Relaxed structures from a DFT study of a Si vacancy near the interface of Si3N4 on Si(111)

They can include metastable forms and reference structures, such as a clean host or a free molecule. Learned potentials proposed many of the starting structures, and made any amorphous part.

A periodic cell (H25N83Si171, charge -1, net moment 1 μB), relaxed in r2SCAN:
279
Lattice="11.5491 0 0 0 13.3358 0 -0.9832 0.6514 26.3475" pbc="T T T"
Si 1.603 3.387 0.498
Si 7.416 6.501 0.463
Si 11.128 6.677 0.484
Si 3.603 6.926 0.57
Si 11.223 0.314 0.736
Si 5.261 3.596 0.7
Si 1.781 10.181 0.67
Si 5.682 10.212 0.716
Si 3.489 0.189 0.764
Si 9.313 10.236 0.933
Si 9.332 3.383 1.012
Si 7.481 0.189 1.15
Si 1.632 5.684 1.199
Si 11.309 8.996 1.281
Si 7.464 8.854 1.397
Si 5.425 5.755 1.539
Si 3.68 9.103 1.473
Si 1.572 12.4 1.505
Si 3.473 2.382 1.584
Si 7.243 2.479 1.625
Si 9.306 5.656 1.624
Si 5.457 12.41 1.561
Si 11.315 2.412 1.735
Si 9.424 12.424 1.807
Si 1.653 5.684 3.697
Si 11.306 9.015 3.735
Si 7.427 8.985 3.805
Si 3.619 9.075 3.844
Si 3.535 2.39 3.936
Si 5.482 5.744 3.913
Si 1.618 12.408 3.887
Si 5.462 12.423 3.911
Si 7.351 2.423 3.972
Si 9.323 5.697 3.985
Si 11.29 2.383 4.052
Si 9.405 12.398 4.089
Si 1.677 7.905 4.546
Si 9.374 7.949 4.635
Si 7.399 11.256 4.618
Si 3.543 4.612 4.684
Si 11.306 4.622 4.715
Si 5.501 7.957 4.693
Si 11.312 11.218 4.697
Si 3.553 11.297 4.67
Si 1.654 1.264 4.795
Si 5.452 1.295 4.765
Si 9.304 1.311 4.768
Si 7.366 4.616 4.785
Si 1.675 7.906 6.935
Si 9.349 7.94 6.996
Si 5.487 7.962 7.047
Si -0.257 11.278 7.037
Si 3.566 11.34 7.034
Si 7.384 11.29 6.995
Si 5.456 1.302 7.129
Si 9.303 1.289 7.117
Si -0.255 4.59 7.104
Si 3.561 4.584 7.089
Si 1.669 1.283 7.153
Si 7.35 4.59 7.154
Si 1.67 10.141 7.708
Si 9.325 10.18 7.721
Si -0.261 6.833 7.769
Si 3.579 6.808 7.825
Si 7.405 6.842 7.811
Si 5.467 10.196 7.816
Si 9.313 3.505 7.892
Si -0.292 13.525 7.862
Si 7.367 13.503 7.897
Si 1.665 3.492 8
Si 3.578 13.53 7.99
Si 5.432 3.476 8.062
Si 1.665 10.165 10.019
Si 9.319 10.203 10.044
Si -0.269 6.843 10.11
Si 3.604 6.785 10.194
Si 7.389 6.848 10.153
Si 5.463 10.217 10.176
Si -0.28 13.562 10.23
Si 9.27 3.486 10.257
Si 7.351 13.502 10.292
Si 3.561 0.362 10.374
Si 1.66 3.515 10.428
Si 5.348 3.45 10.543
Si -0.285 9.095 10.712
Si 3.536 9.029 10.834
Si 7.416 9.085 10.842
Si 1.688 12.375 10.812
Si 9.328 5.75 10.874
Si 9.335 12.39 10.891
Si 1.631 5.794 11.027
Si -0.35 2.473 11.12
Si 5.54 5.739 11.132
Si 5.398 12.396 11.11
Si 7.376 2.368 11.202
Si 3.364 2.538 11.864
Si -0.279 9.074 12.998
Si 3.476 9.048 13.147
Si 1.642 12.404 13.122
Si 9.365 5.797 13.194
Si 7.403 9.072 13.157
Si 9.368 12.346 13.212
Si 1.807 5.814 13.395
Si -0.242 2.576 13.525
Si 5.398 12.289 13.527
Si 1.819 1.388 13.613
Si 5.586 5.747 13.554
Si 7.52 2.307 13.65
Si 3.676 4.362 13.84
Si 9.371 8.039 13.874
Si -0.214 11.242 13.877
Si 5.436 8.093 14.002
Si 7.449 11.234 14.029
Si 1.534 8.061 14.073
Si -0.221 5.045 14.19
Si 3.376 11.132 14.15
Si 5.457 1.142 14.341
Si 9.61 1.064 14.299
Si 7.629 4.668 14.335
N 2.195 1.326 15.341
N 3.582 3.769 15.488
H 7.627 11.039 15.503
N 9.689 8.224 15.595
N 5.406 8.75 15.609
N 0.145 11.206 15.61
H 2.048 0.397 15.721
H 7.185 2.112 15.792
N -0.527 5.876 15.817
N 1.052 8.435 15.803
N 3.005 10.485 15.813
N 9.907 13.592 15.867
N 8.09 4.835 16.035
H 9.39 9.125 15.959
N 4.871 1.149 16.051
Si 3.434 2.162 16.144
H 6.184 8.444 16.19
Si -0.41 7.619 16.307
Si 1.335 10.115 16.312
H -0.318 3.171 16.63
Si 9.723 5.018 16.619
Si 4.317 9.608 16.613
Si -0.521 12.414 16.649
N 7.206 2.245 16.803
N 10.26 3.388 16.818
Si 4.001 4.337 17.116
Si 7.099 3.941 17.232
Si 8.826 13.353 17.201
N 7.107 13.001 17.272
Si 6.008 1.134 17.365
N 5.595 4.573 17.42
H 3.235 7.663 17.463
H 8.199 7.848 17.538
H 1.973 5.451 17.568
H 3.567 12.434 17.6
N 3.255 2.798 17.743
N 5.252 10.58 17.678
N 9.747 11.917 17.683
N 0.77 13.04 17.65
H 0.767 0.699 17.832
N 3.672 8.528 17.768
N 2.919 5.465 17.934
N 10.857 8.158 18.048
N 1.002 10.415 18.02
Si 6.652 11.505 18.034
N 9.604 5.802 18.154
Si 9.632 2.727 18.259
N 9.4 1.054 18.434
Si 9.297 7.426 18.397
N 7.892 10.363 18.53
N 3.265 12.162 18.53
N 8.158 3.626 18.629
Si 1.595 11.94 18.695
H 10.18 5.388 18.879
N 5.149 1.427 18.982
Si 0.106 9.341 19.035
H 0.169 3.517 19.123
Si 9.286 11.22 19.141
Si 4.496 11.155 19.186
Si 3.752 2.536 19.343
Si 4.454 8.375 19.27
N -0.611 2.937 19.4
N 6.148 8.121 19.355
H 7.347 1.058 19.544
N 5.929 12.069 19.485
Si 3.074 5.552 19.651
Si 7.372 9.254 19.672
Si 8.716 0.672 19.94
H 1.692 1.541 19.906
N 8.492 7.769 19.994
N 10.368 10.151 20.016
N 3.709 7.098 20.077
N 4.056 4.14 20.189
Si 7.785 4.19 20.161
Si 5.599 13.592 20.157
N 6.586 5.418 20.255
N 1.206 8.991 20.347
N 4.154 9.801 20.256
N 8.627 12.333 20.318
N 2.446 1.975 20.434
N 1.524 11.959 20.434
N 1.527 6.09 20.49
Si 6.834 7.013 20.456
Si 2.222 7.663 20.799
H 9.095 7.866 20.818
N 9.271 4.531 20.938
Si 10.376 3.175 20.973
N 9.178 1.831 21.149
N 6.767 3.247 21.218
Si 5.483 4.404 21.178
N 7.222 9.933 21.212
N 4.388 12.942 21.252
Si 1.376 10.481 21.363
N 6.573 0.668 21.564
Si 2.786 12.497 21.608
Si 7.763 11.548 21.709
N 0.329 3.909 21.771
Si 10.23 10.095 21.789
Si 0.668 5.569 21.873
Si 7.613 1.975 21.963
Si 3.787 9.634 22.022
N 6.534 7.354 22.131
Si 2.077 1.964 22.166
N 2.759 10.921 22.33
N 2.764 8.227 22.351
Si 9.426 5.039 22.527
N -0.832 6.203 22.52
Si 6.618 8.974 22.542
N 0.169 10.427 22.52
N 9.138 11.165 22.604
Si 5.501 13.139 22.561
N 2.426 13.679 22.736
N 5.167 4.991 22.835
N 9.621 8.692 22.762
H 2.627 5.494 23.043
N 6.548 11.896 23.003
N 5.094 9.552 23.06
N 0.608 1.926 23.178
N 3.332 2.697 23.213
N 1.704 5.877 23.248
N 8.048 5.506 23.322
N 9.956 3.634 23.425
Si 6.447 6.108 23.374
Si 0.103 3.529 23.483
N 7.816 1.914 23.663
Si 10.495 7.469 23.655
Si 1.993 7.535 23.757
Si 8.919 9.92 23.795
Si 3.295 1.079 24.003
Si 4.381 3.858 23.979
N 4.961 13.913 23.996
N 0.444 8.199 24.126
N 7.3 9.534 24.08
Si 5.956 10.658 24.068
Si 0.213 9.94 24.181
Si 6.354 1.538 24.549
Si 9.124 2.679 24.592
N 5.6 2.999 24.847
Si 0.591 1.712 24.888
N 10.191 10.16 24.906
Si 8.343 5.703 25.006
H 3.929 7.903 24.976
H 2.058 11.162 24.997
N 9.68 6.871 25.135
N 0.64 3.49 25.16
H 6.278 3.674 25.198
N 6.716 6.447 25.151
N 2.962 7.655 25.169
H 4.951 12.259 25.217
H 3.286 5.514 25.318
N 1.145 10.827 25.278
H 10.152 11.081 25.325
N 2.169 0.994 25.368
N 10.353 1.473 25.352
N 3.853 4.678 25.379
N 5.064 11.256 25.375
N 8.526 4.038 25.607
H 7.664 13.344 25.602
H 8.146 11.273 25.84
N 7.056 0.776 25.859

A periodic cell (H25N83Si171, charge +2), relaxed in HSE06:
279
Lattice="11.5491 0 0 0 13.3358 0 -0.9832 0.6514 26.3475" pbc="T T T"
Si 7.411 6.505 0.431
Si 1.599 3.395 0.495
Si 11.12 6.694 0.468
Si 3.597 6.947 0.59
Si 3.48 0.194 0.746
Si 11.203 0.317 0.727
Si 5.271 3.618 0.666
Si 1.763 10.194 0.664
Si 5.675 10.216 0.714
Si 9.303 10.251 0.923
Si 9.352 3.383 0.963
Si 7.467 0.202 1.146
Si 1.624 5.704 1.181
Si 11.298 9.014 1.267
Si 7.462 8.861 1.381
Si 3.485 2.395 1.542
Si 5.43 5.771 1.517
Si 3.668 9.131 1.477
Si 1.563 12.413 1.488
Si 5.45 12.416 1.547
Si 7.257 2.501 1.588
Si 9.305 5.665 1.57
Si 11.322 2.417 1.713
Si 9.411 12.438 1.799
Si 1.662 5.735 3.663
Si 11.319 9.057 3.719
Si 7.442 9.018 3.784
Si 3.629 9.118 3.844
Si 3.557 2.426 3.895
Si 7.383 2.461 3.936
Si 9.342 5.746 3.915
Si 5.511 5.785 3.882
Si 1.627 12.438 3.867
Si 5.476 12.446 3.891
Si 11.303 2.419 4.026
Si 9.42 12.43 4.082
Si 1.688 7.954 4.537
Si 3.561 4.659 4.612
Si 11.31 4.671 4.644
Si 9.392 7.988 4.605
Si 7.416 11.285 4.598
Si 1.673 1.297 4.742
Si 5.479 1.325 4.703
Si 9.326 1.346 4.748
Si 7.414 4.665 4.716
Si 5.518 7.997 4.67
Si 3.565 11.344 4.666
Si 11.328 11.253 4.691
Si 1.699 7.976 6.93
Si -0.257 4.668 7.014
Si 3.587 4.655 6.997
Si 5.514 8.015 7.022
Si 9.38 7.997 6.969
Si -0.232 11.327 7.037
Si 7.414 11.326 6.976
Si 3.592 11.394 7.035
Si 1.681 1.331 7.092
Si 5.514 1.343 7.059
Si 9.341 1.335 7.101
Si 7.448 4.672 7.065
Si -0.233 6.891 7.743
Si 1.697 10.213 7.735
Si 9.353 10.225 7.719
Si 1.657 3.567 7.825
Si 5.524 3.563 7.835
Si 3.605 6.861 7.783
Si 7.44 6.905 7.779
Si 5.495 10.247 7.806
Si -0.257 0.235 7.855
Si 7.407 0.202 7.865
Si 3.61 0.282 7.923
Si 9.368 3.549 7.874
Si 9.355 10.245 10.049
Si 3.638 6.833 10.149
Si -0.236 6.91 10.087
Si 7.443 6.923 10.124
Si 1.711 10.259 10.06
Si -0.239 0.28 10.236
Si 1.64 3.62 10.196
Si 5.581 3.598 10.212
Si 5.489 10.259 10.169
Si 3.63 0.382 10.318
Si 9.366 3.536 10.26
Si 7.404 13.538 10.261
Si -0.239 9.156 10.727
Si 3.567 9.066 10.83
Si 9.368 5.808 10.856
Si 7.445 9.143 10.865
Si 9.382 12.428 10.889
Si 1.726 12.489 10.905
Si 1.664 5.834 10.967
Si 7.439 2.406 11.134
Si -0.239 2.507 11.14
Si 3.605 2.72 11.112
Si 5.594 5.79 11.054
Si 5.453 12.448 11.105
Si -0.216 9.053 13.014
Si 3.487 9.001 13.142
Si 9.375 5.841 13.172
Si 7.358 9.059 13.188
Si 9.398 12.296 13.207
Si 1.756 12.501 13.24
Si 3.668 3.886 13.335
Si 1.827 5.631 13.339
Si 5.567 5.54 13.484
Si 5.327 12.362 13.513
Si 7.456 2.326 13.597
Si -0.186 2.596 13.597
Si 9.382 8.081 13.888
Si -0.135 11.259 13.906
Si 5.389 7.968 14.013
Si 7.405 11.276 14.023
Si 1.587 7.957 14.089
Si 1.83 1.396 14.231
Si -0.243 5.033 14.194
Si 3.397 11.07 14.178
Si 9.602 0.998 14.315
Si 7.691 4.624 14.303
Si 5.205 1.256 14.419
N 3.571 2.357 14.432
H 7.572 11.103 15.496
N 9.705 8.203 15.606
N 5.358 8.588 15.633
N 0.186 11.185 15.642
H 7.183 2 15.796
N -0.495 5.84 15.823
N 1.07 8.376 15.798
N 3.021 10.415 15.819
N 1.927 1.28 15.944
N 9.884 13.535 15.882
N 8.198 4.706 15.99
H 9.394 9.081 16.007
N 4.868 1.035 16.154
H 6.101 8.227 16.225
Si 3.428 1.959 16.264
Si -0.403 7.586 16.317
Si 1.356 10.053 16.329
H 1.394 0.71 16.612
Si 4.314 9.521 16.628
H -0.21 3.13 16.724
Si 9.794 4.958 16.655
Si -0.567 12.326 16.686
N 7.205 2.155 16.802
N 10.383 3.361 16.952
Si 7.237 3.848 17.202
Si 8.813 13.312 17.226
N 5.753 4.575 17.316
N 7.103 12.945 17.31
Si 6.037 1.045 17.424
H 2.181 5.434 17.443
H 3.225 7.615 17.518
H 8.188 7.852 17.525
H 3.491 12.317 17.535
N 3.387 2.9 17.702
N 5.229 10.527 17.677
N 9.683 11.848 17.68
N 3.653 8.486 17.808
N 0.613 13.01 17.794
Si 4.282 4.388 17.897
N 2.991 5.52 18.037
N 10.851 8.122 18.049
N 1.004 10.35 18.026
Si 6.627 11.444 18.052
N 9.582 5.782 18.152
H 0.155 13.734 18.344
Si 9.723 2.66 18.357
Si 9.279 7.411 18.385
N 9.425 0.989 18.469
N 7.857 10.311 18.535
N 3.212 12.117 18.489
N 8.226 3.554 18.627
Si 1.552 11.881 18.723
H 10.05 5.356 18.943
N 5.099 1.369 18.996
Si 0.081 9.31 19.047
Si 4.445 11.123 19.169
Si 9.24 11.171 19.155
Si 3.706 2.416 19.344
H 0.112 3.527 19.323
Si 4.426 8.373 19.318
N 6.114 8.082 19.375
H 7.319 1.039 19.504
N 5.878 12.03 19.473
N -0.571 2.819 19.558
Si 2.962 5.638 19.738
Si 7.338 9.216 19.683
H 1.527 1.883 19.871
N 4.137 4.171 19.945
Si 8.673 0.623 19.955
N 8.473 7.747 19.985
N 10.34 10.12 20.015
Si 7.829 4.144 20.148
N 6.632 5.387 20.219
N 3.668 7.122 20.161
Si 5.562 13.531 20.174
N 4.113 9.8 20.274
N 8.57 12.287 20.315
N 2.384 2.013 20.409
N 1.167 8.988 20.372
N 1.497 11.933 20.444
Si 6.839 6.987 20.461
N 1.486 6.111 20.562
H 9.075 7.859 20.807
N 9.301 4.499 20.927
Si 2.181 7.703 20.873
Si 10.347 3.092 21.134
Si 5.537 4.392 21.14
N 9.127 1.767 21.169
N 6.77 3.207 21.17
N 7.188 9.898 21.215
N 4.349 12.919 21.248
Si 1.346 10.47 21.393
N 6.537 0.633 21.548
Si 2.743 12.497 21.608
Si 7.726 11.505 21.717
N 0.404 3.892 21.825
Si 10.203 10.071 21.794
Si 7.574 1.929 21.962
Si 0.665 5.562 21.959
Si 3.756 9.653 22.047
N 6.515 7.321 22.125
Si 2.012 1.997 22.171
N 2.711 8.274 22.4
N 2.727 10.937 22.351
Si 9.411 5.029 22.513
Si 6.587 8.945 22.547
N 0.131 10.423 22.532
N 10.705 6.171 22.56
N 9.106 11.135 22.6
Si 5.465 13.114 22.563
N 2.401 13.713 22.695
N 5.156 4.953 22.773
N 9.598 8.669 22.755
N 6.513 11.87 22.992
H 2.618 5.517 23.138
N 5.07 9.53 23.065
N 0.557 1.891 23.184
N 3.29 2.712 23.197
N 9.933 3.533 23.297
N 8.038 5.481 23.306
N 1.697 5.912 23.305
Si 6.438 6.079 23.364
Si 0.093 3.502 23.507
N 7.769 1.892 23.653
Si 10.468 7.463 23.672
Si 1.961 7.566 23.808
Si 8.89 9.893 23.792
Si 3.26 1.089 23.982
Si 4.361 3.853 23.958
N 4.924 13.909 23.977
N 0.404 8.205 24.147
N 7.271 9.509 24.074
Si 5.935 10.637 24.071
Si 0.166 9.941 24.195
Si 6.316 1.521 24.549
Si 9.104 2.638 24.555
N 5.56 2.983 24.834
Si 0.554 1.683 24.894
N 10.145 10.145 24.913
Si 8.334 5.693 24.994
H 3.879 8.041 24.991
H 2.002 11.188 24.973
N 6.705 6.425 25.123
N 9.653 6.871 25.132
N 0.597 3.475 25.161
H 6.226 3.657 25.205
N 2.95 7.69 25.195
H 4.927 12.243 25.204
N 2.145 0.99 25.349
N 10.322 1.455 25.336
N 3.88 4.721 25.344
H 3.379 5.599 25.286
N 1.106 10.832 25.276
H 10.093 11.069 25.322
N 5.048 11.245 25.371
N 8.564 4.023 25.554
H 7.628 13.329 25.601
H 8.133 11.29 25.83
N 7.026 0.765 25.853

A periodic cell (H25N83Si171, charge +1, net moment 1 μB), relaxed in HSE06:
279
Lattice="11.5491 0 0 0 13.3358 0 -0.9832 0.6514 26.3475" pbc="T T T"
Si 7.412 6.502 0.435
Si 1.601 3.391 0.495
Si 11.121 6.69 0.471
Si 3.597 6.944 0.588
Si 3.483 0.191 0.743
Si 11.207 0.316 0.727
Si 5.27 3.613 0.668
Si 1.765 10.192 0.662
Si 5.676 10.213 0.715
Si 9.304 10.246 0.925
Si 9.349 3.382 0.971
Si 7.469 0.198 1.145
Si 1.626 5.699 1.186
Si 11.3 9.011 1.269
Si 7.462 8.857 1.387
Si 3.484 2.39 1.548
Si 5.428 5.767 1.52
Si 3.668 9.127 1.478
Si 1.566 12.411 1.49
Si 7.254 2.496 1.593
Si 9.306 5.662 1.578
Si 5.451 12.412 1.55
Si 11.321 2.415 1.717
Si 9.413 12.435 1.799
Si 1.661 5.726 3.67
Si 11.319 9.051 3.719
Si 7.44 9.011 3.791
Si 3.626 9.114 3.847
Si 3.551 2.419 3.901
Si 7.374 2.454 3.942
Si 9.34 5.738 3.925
Si 5.503 5.779 3.887
Si 1.625 12.435 3.871
Si 5.472 12.441 3.895
Si 11.299 2.413 4.03
Si 9.416 12.424 4.082
Si 1.686 7.946 4.54
Si 3.556 4.65 4.627
Si 9.394 7.982 4.609
Si 7.412 11.28 4.604
Si 5.471 1.318 4.716
Si 9.319 1.339 4.749
Si 7.405 4.658 4.721
Si 11.31 4.662 4.658
Si 5.513 7.992 4.676
Si 11.324 11.248 4.692
Si 3.56 11.339 4.675
Si 1.667 1.293 4.754
Si 1.695 7.965 6.933
Si 3.58 4.642 7.017
Si -0.256 4.653 7.03
Si 5.507 8.01 7.029
Si 9.385 7.988 6.971
Si -0.24 11.319 7.037
Si 7.406 11.32 6.983
Si 3.582 11.39 7.046
Si 1.672 1.325 7.107
Si 5.497 1.334 7.074
Si 9.328 1.327 7.101
Si 7.433 4.664 7.069
Si 1.687 10.201 7.737
Si 9.347 10.216 7.722
Si -0.232 6.876 7.755
Si 3.599 6.853 7.795
Si 7.441 6.902 7.771
Si 5.486 10.242 7.815
Si -0.271 0.227 7.858
Si 7.396 0.196 7.872
Si 9.353 3.544 7.87
Si 1.654 3.554 7.867
Si 5.516 3.551 7.864
Si 3.594 0.274 7.952
Si -0.225 6.89 10.102
Si 7.45 6.925 10.109
Si 9.346 10.234 10.052
Si 1.696 10.251 10.06
Si -0.263 0.269 10.236
Si 9.341 3.528 10.249
Si 5.555 3.581 10.247
Si 3.636 6.826 10.161
Si 5.476 10.261 10.177
Si 1.643 3.596 10.25
Si 7.386 13.53 10.267
Si 3.61 0.389 10.351
Si -0.25 9.138 10.731
Si 3.555 9.063 10.833
Si 9.365 5.799 10.852
Si 7.434 9.14 10.863
Si 9.361 12.415 10.894
Si 1.7 12.477 10.908
Si 1.675 5.815 11.006
Si 5.611 5.797 11.035
Si -0.28 2.496 11.135
Si 5.433 12.45 11.12
Si 7.431 2.394 11.155
Si 3.597 2.705 11.217
Si -0.256 8.976 13.015
Si 3.471 9.022 13.146
Si 9.364 5.814 13.17
Si 7.345 9.08 13.187
Si 9.354 12.273 13.213
Si 1.617 12.404 13.234
Si 3.782 3.936 13.429
Si 1.862 5.599 13.386
Si 5.595 5.597 13.445
Si 5.287 12.446 13.526
Si 7.484 2.285 13.629
Si -0.333 2.572 13.576
Si 9.344 8.042 13.888
Si -0.218 11.155 13.898
Si 5.389 7.992 13.992
Si 7.342 11.296 14.017
Si 1.553 1.276 14.084
Si 1.583 7.934 14.088
Si -0.243 5.019 14.183
Si 3.366 11.104 14.174
Si 9.549 0.989 14.3
Si 7.686 4.602 14.292
Si 5.317 1.358 14.483
N 4.107 2.695 14.643
H 7.527 11.109 15.487
N 9.693 8.192 15.603
N 5.345 8.584 15.624
N 0.155 11.149 15.631
N 1.99 1.421 15.763
H 7.218 2.017 15.826
N -0.505 5.837 15.81
N 1.068 8.367 15.797
N 3.012 10.419 15.816
N 9.878 13.533 15.873
N 8.181 4.713 15.986
H 9.392 9.08 15.99
N 4.853 0.901 16.173
Si 3.522 2.026 16.157
H 6.067 8.193 16.223
Si -0.408 7.58 16.306
Si 1.349 10.048 16.318
H 1.512 0.845 16.462
Si 9.78 4.963 16.637
Si 4.312 9.53 16.617
H -0.235 3.12 16.674
Si -0.547 12.337 16.657
N 7.133 2.196 16.823
N 10.37 3.367 16.934
Si 7.218 3.882 17.215
Si 8.834 13.301 17.23
N 7.128 12.951 17.324
Si 6.015 1.027 17.417
N 5.772 4.673 17.381
H 2.15 5.39 17.471
H 3.222 7.625 17.512
H 8.18 7.866 17.527
H 3.531 12.391 17.562
N 3.438 2.892 17.674
N 5.242 10.525 17.671
N 9.722 11.858 17.69
N 0.672 13.025 17.723
N 3.659 8.491 17.803
Si 4.279 4.4 17.859
N 2.974 5.512 18.04
N 10.852 8.128 18.043
N 1.01 10.357 18.02
Si 6.64 11.449 18.045
N 9.58 5.792 18.136
H 0.253 0.455 18.245
Si 9.719 2.673 18.341
Si 9.279 7.42 18.374
N 9.428 1.003 18.46
N 7.873 10.319 18.534
N 3.231 12.122 18.494
N 8.231 3.573 18.628
Si 1.567 11.893 18.696
H 10.064 5.37 18.919
N 5.11 1.365 19.01
Si 0.087 9.315 19.038
Si 4.458 11.121 19.16
Si 9.257 11.178 19.153
Si 3.724 2.421 19.325
H 0.121 3.537 19.291
Si 4.433 8.371 19.309
N 6.122 8.088 19.375
H 7.331 1.052 19.518
N -0.565 2.835 19.534
N 5.89 12.026 19.473
Si 2.976 5.626 19.742
Si 7.348 9.223 19.679
Si 8.686 0.632 19.948
H 1.54 1.863 19.86
N 4.132 4.169 19.972
N 8.479 7.75 19.983
N 10.348 10.12 20.016
Si 7.831 4.149 20.151
N 6.638 5.391 20.239
N 3.675 7.12 20.154
Si 5.572 13.528 20.176
N 4.12 9.799 20.268
N 8.586 12.296 20.315
N 2.395 2.011 20.397
N 1.173 8.989 20.365
N 1.501 11.939 20.426
Si 6.844 6.992 20.46
N 1.494 6.111 20.563
H 9.085 7.859 20.801
N 9.304 4.503 20.932
Si 2.188 7.702 20.864
Si 10.359 3.104 21.105
Si 5.535 4.39 21.143
N 9.145 1.776 21.167
N 6.775 3.207 21.175
N 7.196 9.905 21.212
N 4.362 12.917 21.255
Si 1.346 10.477 21.377
N 6.553 0.627 21.553
Si 2.75 12.498 21.593
Si 7.734 11.515 21.712
N 0.396 3.895 21.82
Si 10.208 10.073 21.791
Si 7.586 1.931 21.96
Si 0.667 5.564 21.955
Si 3.76 9.655 22.037
N 6.52 7.328 22.127
Si 2.023 1.996 22.159
N 2.727 10.938 22.337
N 2.718 8.271 22.395
Si 9.417 5.028 22.519
Si 6.591 8.952 22.542
N 0.138 10.425 22.525
N -0.841 6.175 22.559
N 9.112 11.138 22.598
Si 5.475 13.114 22.565
N 2.407 13.712 22.688
N 5.162 4.956 22.78
N 9.603 8.672 22.756
N 6.523 11.873 22.998
H 2.62 5.517 23.132
N 5.072 9.538 23.06
N 0.568 1.896 23.181
N 3.297 2.711 23.193
N 9.939 3.549 23.323
N 8.042 5.484 23.309
N 1.699 5.91 23.305
Si 6.442 6.083 23.362
Si 0.095 3.504 23.505
N 7.778 1.895 23.654
Si 10.472 7.465 23.671
Si 1.966 7.565 23.801
Si 8.893 9.897 23.789
Si 3.266 1.088 23.975
Si 4.366 3.853 23.958
N 4.93 13.911 23.978
N 0.409 8.206 24.144
N 7.275 9.51 24.073
Si 5.939 10.638 24.071
Si 0.171 9.943 24.188
Si 6.323 1.523 24.547
Si 9.108 2.643 24.562
N 5.566 2.984 24.835
Si 0.563 1.685 24.891
N 10.15 10.147 24.909
Si 8.336 5.693 24.997
H 3.883 8.031 24.991
H 2.004 11.19 24.972
N 6.707 6.427 25.127
N 9.658 6.87 25.134
N 0.608 3.474 25.161
H 6.233 3.658 25.203
N 2.951 7.688 25.193
H 4.932 12.242 25.207
N 2.151 0.987 25.346
N 10.329 1.457 25.338
N 3.878 4.714 25.347
H 3.372 5.588 25.289
N 1.108 10.834 25.274
H 10.1 11.068 25.324
N 5.052 11.243 25.372
N 8.557 4.024 25.564
H 7.634 13.331 25.6
H 8.133 11.282 25.832
N 7.029 0.766 25.852
